Calculated properties

crystal; space group; case; theory; remark; result
L12 Mn3Ge; -; -1% biaxial strain in the (001) plane; PET-OMat-S (machine-learned potential); -; "energy relative to the unstrained cell 1.123 meV/atom; mean in-plane stress, positive in tension -1.541 GPa"
Hf6W3PdAu2; Cmmm; -; PET-MAD-S 1.6 (machine-learned potential); -; formation energy -0.31 eV per atom
Mg4Se3O; Pm-3m, No. 221; -; DFT (r2SCAN); doubtful: the cell and its end members may not have kept one structure; energy of mixing from MgO and MgSe in the Fm-3m structure 369.2 meV/atom
intermetallic Zn3Cu; I4/mmm, No. 139; -; r2SCAN+SOC; -; "density of states within about 0.2 eV of the Fermi level 0.213 states/eV per atom; mean Fermi velocity 11.94 10⁵ m/s"